According to HSE, an Al_i center in wurtzite aluminum nitride (net spin 1 μB at charge +2 and 0 μB at charge +1) (remark: one charge is never the lowest (negative U)) has a configuration coordinate displacement ΔQ for the +2/+1 transition of 4.06 amu^½ Å and a largest shift in atomic position between the relaxed +2 and +1 charge states of 0.53 angstrom.
According to HISS, a V_Al center in rhombohedral perovskite LAO (net spin 1 μB at charge -2 and 0 μB at charge -3) (remark: one charge is never the lowest (negative U)) has a configuration coordinate displacement ΔQ for the -2/-3 transition of 3.69 amu^½ Å and a largest shift in atomic position between the relaxed -2 and -3 charge states of 0.20 angstrom.